DFT-r2SCAN predicts that NbW3Mo4 (Pmmm) (remark: metallic, and in good metals electrons carry most of the heat) has a B/G of 2.14, a longitudinal wave speed cL of 5.81 km s⁻¹, a transverse speed of sound of 3.12 km s⁻¹, a Debye-averaged speed of sound of 3.48 km s⁻¹, a ΘD of 411 K and a κ_min of 1.1 W m-1 K-1.
DFT-r2SCAN predicts that Ba4PtO (Cmcm, No. 63) (remark: metallic, and in good metals electrons carry most of the heat) has a B/G of 2.15, a longitudinal wave speed cL of 2.35 km s⁻¹, a transverse speed of sound of 1.26 km s⁻¹, a Debye-averaged speed of sound of 1.41 km s⁻¹, a ΘD of 118 K and a κ_min of 0.21 W m-1 K-1.
DFT-r2SCAN gives lithium thiogallate (Pna21, No. 33) a B/G of 1.95, a longitudinal wave speed cL of 5.23 km s⁻¹, a transverse speed of sound of 2.88 km s⁻¹, a Debye-averaged speed of sound of 3.21 km s⁻¹, a ΘD of 352 K and a κ_min of 0.83 W m-1 K-1.
DFT-r2SCAN gives MgZn(SO4)2 (P21/c, No. 14) a B/G of 1.74, a longitudinal wave speed cL of 6.28 km s⁻¹, a transverse speed of sound of 3.58 km s⁻¹, a Debye-averaged speed of sound of 3.98 km s⁻¹, a ΘD of 526 K and a κ_min of 1.5 W m-1 K-1.
DFT-r2SCAN gives CaZr2Pd9 (P4/mmm, No. 123) (remark: metallic, and in good metals electrons carry most of the heat) a B/G of 2.15, a longitudinal wave speed cL of 4.94 km s⁻¹, a transverse speed of sound of 2.65 km s⁻¹, a Debye-averaged speed of sound of 2.96 km s⁻¹, a ΘD of 347 K and a κ_min of 0.88 W m-1 K-1.
DFT-r2SCAN predicts that InAlO3 (P63/mmc, No. 194) has a B/G of 2.10, a longitudinal wave speed cL of 7.65 km s⁻¹, a transverse speed of sound of 4.13 km s⁻¹, a Debye-averaged speed of sound of 4.61 km s⁻¹, a ΘD of 619 K and a κ_min of 1.8 W m-1 K-1.
r2SCAN+rVV10 predicts that Sr2RhSi (R3m) (remark: metallic, and in good metals electrons carry most of the heat) has a B/G of 3.49, a longitudinal wave speed cL of 3.31 km s⁻¹, a transverse speed of sound of 1.51 km s⁻¹, a Debye-averaged speed of sound of 1.70 km s⁻¹, a ΘD of 160 K and a κ_min of 0.35 W m-1 K-1.
DFT-r2SCAN gives HfZrP2 (P63mc, No. 186) (remark: metallic, and in good metals electrons carry most of the heat) a B/G of 1.67, a longitudinal wave speed cL of 5.94 km s⁻¹, a transverse speed of sound of 3.43 km s⁻¹, a Debye-averaged speed of sound of 3.80 km s⁻¹, a ΘD of 429 K and a κ_min of 1.0 W m-1 K-1.
DFT-r2SCAN predicts that LaMg2Ni2 (C2/m, No. 12) (remark: metallic, and in good metals electrons carry most of the heat) has a B/G of 2.43, a longitudinal wave speed cL of 4.34 km s⁻¹, a transverse speed of sound of 2.23 km s⁻¹, a Debye-averaged speed of sound of 2.50 km s⁻¹, a ΘD of 273 K and a κ_min of 0.66 W m-1 K-1.
DFT-r2SCAN gives HfAuGa (F-43m, No. 216) a B/G of 2.36, a longitudinal wave speed cL of 4.18 km s⁻¹, a transverse speed of sound of 2.17 km s⁻¹, a Debye-averaged speed of sound of 2.43 km s⁻¹, a ΘD of 266 K and a κ_min of 0.64 W m-1 K-1.
DFT-r2SCAN gives Pd3Pt2Sb (Cmmm, No. 65) (remark: metallic, and in good metals electrons carry most of the heat) a B/G of 4.58, a longitudinal wave speed cL of 4.16 km s⁻¹, a transverse speed of sound of 1.71 km s⁻¹, a Debye-averaged speed of sound of 1.94 km s⁻¹, a ΘD of 230 K and a κ_min of 0.67 W m-1 K-1.
r2SCAN+U predicts that NiPd2O2(SeO4) (C2/c) has a B/G of 2.05, a longitudinal wave speed cL of 6.00 km s⁻¹, a transverse speed of sound of 3.26 km s⁻¹, a Debye-averaged speed of sound of 3.64 km s⁻¹, a ΘD of 482 K and a κ_min of 1.4 W m-1 K-1.